Computed values

Q: What does PBEsol on HSE06 geometries give for hafnium-site scandium neighboring oxygen-site nitrogen in HfZrO$_4$ (hafnium zirconium oxide) [Pc, monoclinic] (polar orthorhombic phase, Hf and Zr in alternate (001) planes, charge +3, spin 1/2, on the O site with 2 Hf and 1 Zr at a mean 2.11 Å, about C1 symmetry, nucleus: O with 2 Hf at 2.12 to 2.21 Å and 2 Zr at 2.14 to 2.30 Å, 2.53 Å from the atom with the most spin)?
A: The a$_{iso}$(¹⁷O) is -4.30 MHz, the ¹⁷O dipolar hyperfine coupling T (A∥ = a$_{iso}$ + 2T) is -3.52 MHz, the ¹⁷O quadrupolar coupling constant C$_Q$ is -1.25 MHz and the spin density integrated over the atom's Voronoi cell is 0.021 electrons.

Task: estimate the HSE06 hybrid DFT result for Sc on Zr's site next to Ti on Zr's site in monoclinic ZrO2 [P21/c] (charge 0, spin 1/2, about C1 symmetry, nucleus: O with 3 Zr at 2.06 to 2.23 Å, 2.59 Å from the atom with the most spin) (remark: a lower, rearranged state exists).
Answer: a$_{iso}$(¹⁷O) -18.0 MHz, ¹⁷O dipolar hyperfine coupling T (A∥ = a$_{iso}$ + 2T) -15.5 MHz, ¹⁷O quadrupolar coupling constant C$_Q$ -1.94 MHz, EFG asymmetry parameter η 0.71, spin density integrated over the atom's Voronoi cell 0.090 electrons and l = 0 projected spin population in the atom's PAW sphere 0.003 electrons

Q: What does HSE06 hybrid DFT give for Mn on Mg's site in MgO [Fm-3m] (charge +1, spin 2, about D4h symmetry, nucleus: O with 5 Mg at 2.08 to 2.10 Å and 1 Mn at 2.16 Å, 2.16 Å from the atom with the most spin, mean of 2 alike)?
A: The a$_{iso}$(¹⁷O) is -13.4 MHz, the ¹⁷O dipolar hyperfine coupling T (A∥ = a$_{iso}$ + 2T) is -2.55 MHz, the ¹⁷O quadrupolar coupling constant C$_Q$ is -0.58 MHz, the EFG asymmetry parameter η is 0.00, the spin density integrated over the atom's Voronoi cell is 0.081 electrons and the l = 0 projected spin population in the atom's PAW sphere is 0.006 electrons.

Task: estimate the DD-PBE0 on HSE06 geometries result for the oxygen self-interstitial neighboring hafnium-site silicon in ferroelectric orthorhombic HfO$_2$ (charge +1, spin 1/2, about C1 symmetry, nucleus: O with 3 Hf at 1.99 to 2.07 Å, 2.38 Å from the atom with the most spin) (remark: the electron may be partly the host's own).
Answer: a$_{iso}$(¹⁷O) -7.54 MHz, ¹⁷O dipolar hyperfine coupling T (A∥ = a$_{iso}$ + 2T) -6.23 MHz, ¹⁷O quadrupolar coupling constant C$_Q$ -1.13 MHz and spin density integrated over the atom's Voronoi cell 0.035 electrons

Task: estimate the HSE06 hybrid DFT result for Hf on Al's site next to a vacancy of Al in α-Al2O3 [R-3c] (charge -1, spin 1/2, about C1 symmetry, nucleus: O with 3 Al at 1.87 to 1.99 Å, with the most spin).
Answer: a$_{iso}$(¹⁷O) -53.5 MHz, ¹⁷O dipolar hyperfine coupling T (A∥ = a$_{iso}$ + 2T) -124 MHz, ¹⁷O quadrupolar coupling constant C$_Q$ -13.1 MHz, EFG asymmetry parameter η 0.21, spin density integrated over the atom's Voronoi cell 0.803 electrons and l = 0 projected spin population in the atom's PAW sphere 0.013 electrons

Task: estimate the PBEsol on HSE06 geometries result for germanium-site nickel in tetragonal GeO$_2$ (charge -1, spin 1/2, about D2h symmetry, nucleus: O with 2 Ge at 1.85 to 1.88 Å and 1 Ni at 1.88 Å, 1.88 Å from the atom with the most spin, mean of 4 alike).
Answer: a$_{iso}$(¹⁷O) -14.4 MHz, ¹⁷O dipolar hyperfine coupling T (A∥ = a$_{iso}$ + 2T) -1.90 MHz, ¹⁷O quadrupolar coupling constant C$_Q$ 8.94 MHz and spin density integrated over the atom's Voronoi cell 0.004 electrons

Task: estimate the DD-PBE0 on HSE06 geometries result for oxygen-site fluorine neighboring titanium-site aluminum in rutile TiO$_2$ [P4$_2$/mnm, tetragonal] (charge +1, spin 1/2, about C1 symmetry, nucleus: O with 1 Al at 1.94 Å and 2 Ti at 2.16 to 2.17 Å, with the most spin).
Answer: a$_{iso}$(¹⁷O) -42.3 MHz, ¹⁷O dipolar hyperfine coupling T (A∥ = a$_{iso}$ + 2T) -122 MHz, ¹⁷O quadrupolar coupling constant C$_Q$ -13.0 MHz and spin density integrated over the atom's Voronoi cell 0.819 electrons

Task: estimate the r2SCAN on HSE06 geometries result for Be on Ga's site next to Zr on Ga's site in β-Ga2O3 [C2/m] (charge +1, spin 1/2, on the Ga site with 4 O at a mean 1.84 Å and the Ga site with 6 O at a mean 2.00 Å, about C1 symmetry, nucleus: O with 1 Be at 1.60 Å and 2 Ga at 1.83 to 1.94 Å, 2.66 Å from the atom with the most spin) (remark: in a test radical the isotropic part was over 25% off the all-electron value).
Answer: a$_{iso}$(¹⁷O) -5.95 MHz and ¹⁷O dipolar hyperfine coupling T (A∥ = a$_{iso}$ + 2T) -7.65 MHz